Simulation summary

compound, symmetry, system, method, remark, surface energy σ [J m-2]
Ca2YAu2AgIn3, Amm2, "(010) surface, 6.8 Å film", HSE06 hybrid DFT, doubtful: it includes the strain energy of another functional's geometry, 0.95